DFT results

r2SCAN-D4//ωB97X-D3(BJ) gives the gas-phase dissociative electron attachment e⁻ + TiF(OH)3 → TiF(OH)2 + OH⁻ (remark: not checked against measurements) a thermochemical threshold at 0 K of 3.09 eV.
PBEsol on HSE06 geometries predicts that Ru(Hf) in monoclinic HfO2 (space group P21/c) (charge -1, spin 1/2, about C1 symmetry, nucleus: O with 3 Hf at 2.08 to 2.13 Å, 2.66 Å from the atom with the most spin) has an isotropic ¹⁷O hyperfine constant A_iso of -25.9 MHz, an anisotropic ¹⁷O hyperfine coupling constant b (A∥ = a + 2b) of -8.38 MHz, a nuclear quadrupole coupling constant of ¹⁷O of 1.02 MHz and a site spin magnetisation (Voronoi-cell integration) of 0.058 electrons.
r2SCAN+rVV10 predicts that monoclinic P21/c Hf0.5Zr0.5O2 with 12.5% cation-site Y doping and 3.12% of O sites vacant for charge compensation (clamped to the polar phase's (111) plane at +2% biaxial strain, in its own lowest orientation, one quasi-random Hf14Zr14Y4O62 cell) has a volume per cation of 34.33 Å3 and an average in-plane stress (positive = tensile, negative = compressive) of -2.0 GPa.
harmonic transition-state theory on optB88-vdW//rev-vdW-DF2 gives CHNH* → HCN* + H* on Si/Ti-terminated Ti5Si3(0001) (remark: the same calculation in rev-vdW-DF2 missed its lab check on barriers; its magnetic state may differ from rev-vdW-DF2's; the program warned about an electronic state) a log10 of the reverse rate coefficient in s⁻¹ per surface site at 300 °C, for unit coverages of the reacting species of -8.3.
r2SCAN+rVV10 on rev-vdW-DF2 geometries predicts that an ordered monolayer of the phosphonic acid C11H25O3P (R-PO(OH)2 → RPO3H* + ½ H2, R = undecyl) on bare Cu(111) (5.21 molecules per nm², 2 per cell) (remark: this kind of calculation missed its lab check; such changes were mostly too negative) has a ΔΦ of -1.12 eV.
B3LYP-D4/C-PCM with 12 explicit outer waters gives aqueous [Cu(C2H8N2)(H2O)3]²⁺ (square pyramidal, doublet, ligand bound by 2 amine N; ligand, in any protonation state: ethylenediamine) an average distance from copper to the coordinated amino nitrogen of 2.032 Å, an average Cu–O_w bond distance of 2.120 Å, a no. of H-bonds donated to outer H₂O of 8 and a number of H-bonds accepted from outer-shell waters of 2.
DFT-HSE06 predicts that an O vacancy (charge +1; the missing O was bonded to 2 In and 1 Ga; nearest metals In at 1.8 Å, In at 2.1 Å, Ga at 2.3 Å, In at 3.0 Å and Ga at 3.4 Å) in amorphous indium gallium zinc oxide with an atomic ratio of In:Ga:Zn = 3:2:1 (remark: not checked against measurements; a learned potential made the glass; it may ionize in a larger cell) has an energy of charge state q minus the mean energy of states q−1 and q+1 (q is never stable when positive) of 0.26 eV.
rev-vdW-DF2 predicts that the band of the N-H stretch of hydrogen-bonded NH bonded to two Si (mixed with the antisymmetric C-H stretch of CH2 bonded to C and Si; the lower in wavenumber of 2 such; 2 modes per cell) at the reacting site after the step N-H* + Si(nPr)Cl3 → N-Si(nPr)Cl2* + HCl on (0001) surface of β-Si3N4 bearing 6.0 NH2 and 6.0 NH per square nanometer (1.5 nm² cell) (remark: the product may have lower forms) has an average length of the stretching bonds of 1.053 Å.
DFT-r2SCAN gives H(i) in zinc-blende GaAs (charge +1) (remark: rough, as an atom is too loosely held to be harmonic) an on-site force constant of H along the softest direction of 0.5 eV/Å², an on-site force constant of H along the intermediate principal axis of 0.5 eV/Å² and an on-site IFC of H (stiffest axis) of 16.2 eV/Å².
harmonic transition-state theory on r2SCAN+rVV10//rev-vdW-DF2 predicts that the conversion of MoNF* and H* to MoN* and HF* on the mixed Mo–N termination of β-Mo2N(001) (remark: the same calculation in rev-vdW-DF2 missed its lab check on barriers; the saddle is only one stage's, and another may be higher; DFT didn't follow the whole path) has a log10 of the forward rate coefficient in s⁻¹ per surface site at 200 °C, for unit coverages of the reactants of -12.2, a log10 of the forward rate coefficient in s⁻¹ per surface site at 300 °C, for unit coverages of the reactants of -7.7, a log10 of the forward rate coefficient in s⁻¹ per surface site at 400 °C, for unit coverages of the reactants of -4.5 and a log10 of the reverse rate coefficient in s⁻¹ per surface site at 300 °C, for unit coverages of the reacting species of 12.4.
DFT-HSE06 gives La on Ga's site in zinc-blende GaSb (space group F-43m) (with the pure elements as reservoirs) (remark: an unsure finite-size correction; not converged with the cell's size; a hybrid suits this metal reservoir poorly; not checked against measurements) a defect formation energy of the +2 charge state for E_F at the valence band edge of -0.20 eV.
DFT-r2SCAN predicts that oxygen vacancy (V_O) close to the interface between amorphous ZrO2 and amorphous Al2O3 (0.1 Å into the amorphous Al2O3 from interface 1, at a site bonded to 1 Al + 2 Zr) (remark: one site in one model; the glass itself may hold the carrier; the defect moves or rebonds away from this site; a lower structure may be missing; the same calculation in HSE06 missed its lab check) has a +2/+1 CTL referenced to the VBM of amorphous ZrO2 of 3.65 eV.
ωB97X-D3(BJ) gives the pre-reactive complex of MoOF4 and HOSiH2OSiH2OH leading to Mo(OSiH2OSiH2OH)(OH)F4 in the gas phase (singlet; path: proton relay through the neighboring OH; second reactant: a molecular model of a pair of neighbouring silanols; surface modeled: silica) a S_rel (298 K, 1 bar, separated reactants as zero) of -178.0 J/(mol K) and a Hirshfeld group charge Q of the atoms originating from the first reactant of -0.07 e.
r2SCAN+rVV10//rev-vdW-DF2 predicts that the reaction Ru(acac)2(CO)2* + O* → Ru(acac)(CO)2* + CH3C(O)2CHC(CH3)O* on Ru(0001) (acac: acetylacetonate) (remark: the same calculation in rev-vdW-DF2 missed its lab check; only an estimate, as no saddle converged) has an E_act vs. separately adsorbed reactants of 1.24 eV.
ωB97X-D3(BJ) predicts that gaseous HfH(vinyl)3 (name: hydridotrivinylhafnium) has a Hirshfeld charge on Hf of 0.58 e, a Hirshfeld charge q of the H atom bonded only to the central Hf of -0.21 e and a Hirshfeld charge on each vinyl ligand of -0.13 e.
r2SCAN+rVV10 predicts that Br_ad on free-standing ML 2H-MoS2 has a favoured charge state q for E_F in the middle of the gap of 0.00 e.
LC-ωPBE-D3(BJ)/SMD//B3LYP-D4 predicts that the reaction Ge(OH)3-OH + F⁻ (Ge–O cleavage, aq) (3 further explicit waters, etchant at 1 mol/L, associative path) (remark: this method missed its lab check; in ωB97M-V/SMD it lies below a neighboring minimum, so is no barrier from that side) has a free energy of the second transition state (2 hydrogen transfers) with respect to the isolated reactants at 25 °C of 72.3 kJ mol⁻¹.
r2SCAN+rVV10 predicts that wurtzite AlN with Ca on 4.17% of the cation sites and Zr on 4.17% of the cation sites (stress-free, one quasi-random Al44Ca2Zr2N48 cell, lowest unconstrained path found for polarization reversal in 48 formula units) has a volume per cation at the transition state of 21.99 Å3, a lattice parameter ratio c/a of the transition-state structure of 1.603 and a theoretical band gap (at the transition state) of 3.65 eV.
r2SCAN+rVV10 predicts that one Ir atom on free-standing monolayer 1H-WSe2 with O in place of one Se of the upper face (where it lands from above) has an atoms-in-molecules (AIM) charge on Ir of -0.14 e, a m_Hirshfeld(Ir) of 0.52 μ_B, a net spin moment of 1 μ_B, a minimum Ir–Se distance of 2.32 Å and a minimum Ir–W distance of 2.37 Å.
HSE06//r2SCAN+rVV10 gives a rearranged form of fluorinated wurtzite ZnO(10-10), with F, after adsorbing 4.5 HF per nm² (1.34 nm² cell) (remark: a rebuilt layer, which a real surface needn't reach) a surface-modification-induced change in vacuum level relative to the electrostatic potential at the slab center of -0.53 eV.
DFT-HSE06 predicts that wurtzite AlN co-doped with B (4.17% of cation sites) and Y (4.17% of cation sites) (stress-free, one quasi-random Al44B2Y2N48 cell, single domain) (remark: not checked against measurements) has a piezoelectric stress coefficient e33 of 1.57 C/m2, a piezoelectric stress coefficient e31 of -0.60 C/m2, a piezoelectric stress coefficient e15 of -0.33 C/m2 and a piezoelectric stress constant e31,f of a clamped thin film of -1.11 C/m2.
RPBE//r2SCAN+rVV10 gives the reaction O-H* + Si(nPr)(OMe)3 → O-Si(nPr)(OMe)2* + MeOH (first ligand exchange) on amorphous SiO2 with 4.1 OH per nm² (1.45 nm² cell) (remark: r2SCAN+rVV10 missed its lab check on barriers; one patch of a glass that a learned potential made) an E_a from the adsorbed state of 1.26 eV, a ΔE‡ measured from the infinitely separated reactants of 1.31 eV, a ΔE‡_rev (adsorbed products) of 1.52 eV and an overall activation energy, largest rise from any state to a later one, with desorption included of 1.31 eV.
HSE06 on r2SCAN+rVV10 geometries predicts that polar orthorhombic (Pca21) HfO2 with Al on 6.25% of the cation sites and compensating vacancies on 1.56% of the O sites ((001) film at -2% biaxial strain, one quasi-random Hf30Al2O63 cell, uniform polarization reversal with the polar and spacer layers swapping roles) (remark: not checked against measurements) has an energy barrier for polarization reversal of 61.9 meV per formula unit.
r2SCAN+rVV10 gives isolated W atom on a suspended pristine 1T-PtSe2 monolayer (where it lands) (remark: this method missed its lab check) an out-of-plane distance from the center plane of the sheet of 0.70 Å.
r2SCAN-D4//ωB97X-D3(BJ) gives the gas-phase ion-pair formation e⁻ + C5F10O → (CF3)2CFCO⁻ (as loosely held pieces) + CF3⁺ + e⁻ (parent molecule: perfluoro(3-methyl-2-butanone)) (remark: not checked against measurements) a thermochemical threshold at 0 K of 10.02 eV.
DFT-r2SCAN gives an ordered alloy with Cd on 1 of 8 Al sites in AlN (space group P63mc) (wurtzite structure, neutral Al7CdN8 cell of symmetry P3m1, in tension along [0001], other stresses relaxed) an energy relative to the unstrained structure at 1% tensile strain of 0.9 meV atom⁻¹, an energy relative to the unstrained structure at 2.5% tensile strain of 5.6 meV atom⁻¹, an energy relative to the unstrained structure at 5% tensile strain of 23.1 meV atom⁻¹, an energy relative to the unstrained structure at 7.5% tensile strain of 53.7 meV atom⁻¹, an energy relative to the unstrained structure at 10% tensile strain of 96.3 meV atom⁻¹ and an energy relative to the unstrained structure at 12.5% tensile strain of 148.2 meV atom⁻¹.
r2SCAN+rVV10//rev-vdW-DF2 predicts that the reaction AlH(acac)* → AlH* + acac* on Al-terminated θ-CuAl2(001) (acac: acetylacetonate) (remark: the same calculation in rev-vdW-DF2 missed its lab check; the surface itself rearranges) has an activation energy from the adsorbed reactant of 0.85 eV.
rev-vdW-DF2 predicts that the dissociation of Al(CH3CH(CH2)CH3)Cl2* into Al(CH3CH(CH2)CH3)Cl* and Cl* on Al-terminated Al3Ti(110) (remark: this method missed its lab check) has an activation energy from the adsorbed reactant of 0.21 eV and an E_TS relative to the gas-phase reactant of -1.71 eV.
r2SCAN+rVV10 predicts that the etch step *WBr3 + *Br → WBr4(g) (the W is an adatom, and takes Br from the terrace) on W(110) with 3.5 Br per nm² on its terrace (1.13 nm² cell) (remark: not checked against measurements; the initial surface has a lower form; the open-shell product is less sure) has an energy change of reaction through to fully separated products of 6.28 eV.
r2SCAN+rVV10//rev-vdW-DF2 gives the dissociation step *BH2N(CH3)2 → *N(CH3)2 + *BH2 on the (111) facet of Mo (remark: not checked against measurements) a reaction energy E_rxn, non-interacting separate adsorbates of -0.42 eV.
r2SCAN with HSE06 band edges predicts that Al on Hf's site in HfZrO4 (space group P21) (an ordered alloy, with the pure elements as reservoirs) (remark: not checked against measurements) has a formation energy for E_F in the middle of the band gap of 3.48 eV and a favored charge state for the Fermi level at the gap center of -1 e.
DFT-r2SCAN gives Ge(Mo) in MoSi2 (space group I4/mmm) (remark: not checked against measurements; may not be converged with the cell's size) a defect formation energy of dissolved Ge, chemical potentials fixed by bulk Ge and bulk Mo of 6.28 eV.